Calculated properties

We ran r2SCAN molecular dynamics on the Si primary knock-on atom (PKA) in cubic elemental silicon in Fd3̄m (struck atom bonded to 4 Si, 144 atoms per cell, 0 K, momentum transfer along [0.78 0.26 1], 25° off the direction to a bonded atom, Si lying 3.7 Å downrange at a lateral offset of 0.9 Å) (remark: not checked against measurements; may be too low, as the damage wasn't relaxed; from the kinematics of one head-on collision with a free atom) and found that its minimum H ion energy to give the threshold recoil (for any lasting damage) is 147 eV, its minimum He ion energy to give the threshold recoil (for any lasting damage) is 45.1 eV, its minimum B ion energy to give the threshold recoil (for any lasting damage) is 24.5 eV, its minimum F ion energy to give the threshold recoil (for any lasting damage) is 20.5 eV, its minimum Ar ion energy to give the threshold recoil (for any lasting damage) is 20.3 eV and its minimum As ion energy to give the threshold recoil (for any lasting damage) is 24.8 eV. We ran r2SCAN molecular dynamics on the Si primary knock-on atom (PKA) in cubic ordered Si₀.₅Ge₀.₅ in F4̄3m (4-fold coordinated by Ge, 144 atoms in the cell, 0 K, knock-on direction ≈3° from [100] and 53° from an outward bond vector, Ge atom 4.2 Å ahead and 1.8 Å off that line) (remark: not checked against measurements; from the kinematics of one head-on collision with a free atom) and found that its minimum H ion energy to give the threshold recoil (for any lasting damage) is 135 eV, its minimum He ion energy to give the threshold recoil (for any lasting damage) is 41.2 eV, its minimum B ion energy to give the threshold recoil (for any lasting damage) is 22.4 eV, its minimum F ion energy to give the threshold recoil (for any lasting damage) is 18.7 eV, its minimum Ar ion energy to give the threshold recoil (for any lasting damage) is 18.6 eV and its minimum As ion energy to give the threshold recoil (for any lasting damage) is 22.7 eV.